First-principles data

PBE run on MgCdC12 (P6/mmm) (remark: doubtful) finished: density of states within about 0.4 eV of the Fermi level = 0.142 states/eV per atom
PBE+D3(BJ) run on monoclinic ordered TiCl1.5Br1.5 (Pm, #6) (remark: doubtful) finished: density of states within about 0.4 eV of the Fermi level = 0.487 states/eV per atom
vdW-DF run on WTi3Se5TeS2 (P3m1) finished: density of states within about 0.4 eV of the Fermi level = 0.366 states/eV per atom
PBEsol run on monoclinic HfNbTi2O8 (Cm, #8) (remark: doubtful) finished: density of states within about 0.4 eV of the Fermi level = 0.295 states/eV per atom
PBE run on orthorhombic Ti2RuIrO8 (Cmm2, #35), -2% axial strain in the [010] direction finished: density of states within about 0.4 eV of the Fermi level = 0.428 states/eV per atom, spin polarisation near the Fermi level = -1.98 %, largest spin moment on one atom = 0.539 μB, energy relative to the unstrained cell = 4.466 meV/atom, uniaxial stress, positive in tension = -6.341 GPa
optB86b-vdW run on hexagonal Ta5HfN6 (P-62m, #189) finished: density of states within about 0.4 eV of the Fermi level = 0.134 states/eV per atom
r2SCAN run on triclinic Sc2Nb2AuAg (P1, #1), chemically ordered, P1 finished: density of states within about 0.4 eV of the Fermi level = 0.700 states/eV per atom
PW91 run on monoclinic PbSi5C5Sn (Cm, #8), lattice fixed to that of GeSi5C5Sn finished: density of states within about 0.4 eV of the Fermi level = 0.176 states/eV per atom
optB88-vdW run on orthorhombic Mo3ReS8 (Pmm2, #25) finished: density of states within about 0.4 eV of the Fermi level = 0.243 states/eV per atom
vdW-DF run on hexagonal MoGa2 (P63/mmc, #194) finished: density of states within about 0.4 eV of the Fermi level = 0.634 states/eV per atom
PBE run on orthorhombic Ta2CN (Pmmm, #47), chemically ordered, P4/mmm finished: density of states within about 0.4 eV of the Fermi level = 0.383 states/eV per atom, energy relative to the Pmmm order = 4.966 meV/atom
AM05 run on monoclinic PtNi6 (C2/m, #12), without spin polarization (remark: doubtful) finished: density of states within about 0.4 eV of the Fermi level = 2.027 states/eV per atom